{"compound": "orthorhombic MnPd2", "space_group": "Pnma, orthorhombic", "method": "r²SCAN", "magnetic moment [μB/atom]": 0.00}